Computed values

Compound, Symmetry, Case, Theory, Result
Sm2ZnIn, #123, -, DFT-PBEsol, average DOS within approximately ±0.2 eV of the Fermi level 4.428 states/eV per atom; mean magnitude of the group velocity on the Fermi surface 0.661 10⁵ m/s; spin polarization ratio near the Fermi energy 86.12 %; largest local magnetic moment (spin contribution) 5.686 μ_B
CGe2Si2, R3m, -, r²SCAN+rVV10, average DOS within approximately ±0.2 eV of the Fermi level 0.115 states/eV per atom
MoVIr2, #123, -, DFT-r2SCAN, "average DOS within approximately ±0.2 eV of the Fermi level 0.835 states/eV per atom; mean magnitude of the group velocity on the Fermi surface 4.717 10⁵ m/s; isotropically averaged Drude plasma energy 7.276 eV; basal-plane Drude plasma energy ħω_p 7.654 eV; bare c-axis plasma frequency ωp,c 6.454 eV; mean ρ0 × λ over crystal directions 6.036 10⁻¹⁶ Ω m²"
La2PtTe, #166, -, DFT (LDA), average DOS within approximately ±0.2 eV of the Fermi level 0.551 states/eV per atom; mean magnitude of the group velocity on the Fermi surface 3.072 10⁵ m/s
Ba2SrY, #65, -, DFT-HSE06, average DOS within approximately ±0.2 eV of the Fermi level 1.053 states/eV per atom; mean magnitude of the group velocity on the Fermi surface 2.440 10⁵ m/s
Nb2Cu, #129, -, DFT-r2SCAN, "average DOS within approximately ±0.2 eV of the Fermi level 0.726 states/eV per atom; isotropically averaged Drude plasma energy 4.949 eV; basal-plane Drude plasma energy ħω_p 5.263 eV; bare c-axis plasma frequency ωp,c 4.253 eV; mean ρ0 × λ over crystal directions 10.19 10⁻¹⁶ Ω m²; basal-plane resistivity scaling figure of merit (ρ0λ) 8.856 10⁻¹⁶ Ω m²"
AgCu4In, F-43m, -, BEEF-vdW, average DOS within approximately ±0.2 eV of the Fermi level 0.348 states/eV per atom
Ga3B2Bi5, #119, -, DFT-r2SCAN, average DOS within approximately ±0.2 eV of the Fermi level 0.109 states/eV per atom
Ba2Pd3, #71, -, rev-vdW-DF2+U, average DOS within approximately ±0.2 eV of the Fermi level 0.336 states/eV per atom
Sn2TiS3Se3, #146, -, DFT (LDA), average DOS within approximately ±0.2 eV of the Fermi level 0.280 states/eV per atom
Cu2In2Sn, P-3m1, -, DFT (LDA), average DOS within approximately ±0.2 eV of the Fermi level 0.327 states/eV per atom
NbZrW, #74, at the lattice parameters of NbVW, DFT-r2SCAN, average DOS within approximately ±0.2 eV of the Fermi level 0.715 states/eV per atom; isotropically averaged Drude plasma energy 4.678 eV; mean ρ0 × λ over crystal directions 11.27 10⁻¹⁶ Ω m²
ZrAu, #63, -, DFT (LDA), average DOS within approximately ±0.2 eV of the Fermi level 1.184 states/eV per atom; mean magnitude of the group velocity on the Fermi surface 2.386 10⁵ m/s
YIn3, #139, -, DFT (LDA), average DOS within approximately ±0.2 eV of the Fermi level 0.522 states/eV per atom; mean magnitude of the group velocity on the Fermi surface 7.246 10⁵ m/s
LiNiP, P4/nmm, on the lattice of RhNiP, DFT-r2SCAN, "average DOS within approximately ±0.2 eV of the Fermi level 0.648 states/eV per atom; isotropically averaged Drude plasma energy 5.378 eV; basal-plane Drude plasma energy ħω_p 5.630 eV; bare c-axis plasma frequency ωp,c 4.837 eV; mean ρ0 × λ over crystal directions 8.067 10⁻¹⁶ Ω m²; basal-plane resistivity scaling figure of merit (ρ0λ) 7.049 10⁻¹⁶ Ω m²"
Ti3ZnC, #194, -, r²SCAN+D3(BJ)-ATM, average DOS within approximately ±0.2 eV of the Fermi level 0.729 states/eV per atom
WCo2, #227, -, DFT-PBEsol, average DOS within approximately ±0.2 eV of the Fermi level 1.603 states/eV per atom; spin polarization ratio near the Fermi energy -10.59 %; largest local magnetic moment (spin contribution) 0.217 μ_B
TaAu3Zn2, #123, at the lattice parameters of TaCu3Zn2, r²SCAN+SOC, average DOS within approximately ±0.2 eV of the Fermi level 0.314 states/eV per atom
Pt7Ni2, #162, "biaxially strained by +2.4% in the (11-20) plane, cell otherwise fixed", DFT-HSE06, average DOS within approximately ±0.2 eV of the Fermi level 0.491 states/eV per atom; spin polarization ratio near the Fermi energy -20.90 %; largest local magnetic moment (spin contribution) 1.512 μ_B
PtCd2, #63, -, DFT (LDA), average DOS within approximately ±0.2 eV of the Fermi level 0.343 states/eV per atom
CdAg, #141, at the lattice parameters of AuAg, HSE12s, average DOS within approximately ±0.2 eV of the Fermi level 0.257 states/eV per atom; mean magnitude of the group velocity on the Fermi surface 14.20 10⁵ m/s
Y2Ir3Ga, #166, -, DFT-HSE06, average DOS within approximately ±0.2 eV of the Fermi level 0.393 states/eV per atom
Y3RhAl3Ge2, #189, -, GAM, average DOS within approximately ±0.2 eV of the Fermi level 0.372 states/eV per atom
ordered Si0.5Ge0.5, #146, under 7.5 GPa, DFT-HSE06, average DOS within approximately ±0.2 eV of the Fermi level 0.060 states/eV per atom
Ca3Zn2Ga, #123, (100) in-plane biaxial strain of +0.5%, WC, average DOS within approximately ±0.2 eV of the Fermi level 0.514 states/eV per atom; E(ε) − E(0) 0.161 meV atom⁻¹; mean in-plane stress (negative in compression) 0.316 GPa
CdAlB4, Immm, -, DFT-PBEsol, average DOS within approximately ±0.2 eV of the Fermi level 0.149 states/eV per atom; G_Hill 81.90 GPa; aggregate Young's modulus Y (VRH) 212.5 GPa; isotropically averaged Drude plasma energy 7.445 eV; mean ρ0 × λ over crystal directions 10.91 10⁻¹⁶ Ω m²; VRH Poisson's ratio 0.297
YTaN2, #194, -, optB88-vdW, average DOS within approximately ±0.2 eV of the Fermi level 0.037 states/eV per atom
CaNiGeH, #129, -, DFT-PBEsol, average DOS within approximately ±0.2 eV of the Fermi level 0.361 states/eV per atom
MoPt2Au2, #164, -, DFT-r2SCAN, average DOS within approximately ±0.2 eV of the Fermi level 0.803 states/eV per atom
CaRhSn3, #107, -, DFT (LDA), average DOS within approximately ±0.2 eV of the Fermi level 0.375 states/eV per atom
YHf2B6, #191, -, mBEEF, average DOS within approximately ±0.2 eV of the Fermi level 0.149 states/eV per atom
Mo3N, R-3c, -, DFT-r2SCAN, average DOS within approximately ±0.2 eV of the Fermi level 0.674 states/eV per atom